1. B2 on Ru(0001): rev-vdW-DF2 (remark: this method missed its lab check) formation energy (reference species: BH₃(g), H₂(g)) -2.46 eV
2. flake-C13 adsorbed on Mo(110), flake-C13: three fused rings of six bare carbon atoms, around one that they share: optB88-vdW//rev-vdW-DF2 (remark: the same calculation in rev-vdW-DF2 missed its lab check) formation energy (reference species: CH₄(g), H₂(g)) 17.36 eV
3. N on O's site in amorphous InGaZnO4 of low density (5.24 g/cm³), at an O site originally bonded to Ga at 1.81 Å, Ga at 1.86 Å, Zn at 2.00 Å, Fermi level at the conduction band minimum, against ½N2 and ½O2: DD-PBE0 (remark: a learned potential made the glass; not checked against measurements, and a related check on crystals missed; one site in one model; includes a lasting rearrangement of the glass) defect formation energy, q = +1 6.73 eV